Crystal  Space group  Functional  Maximum theoretical power conversion efficiency (PCE) of a solar absorber layer 50 nm thick [%]
KCuTiS₃  No. 62  r2SCAN with independent particles and HSE06's gap  12.6
NaAuH₃  No. 12  r2SCAN with independent particles and HSE06's gap  12.7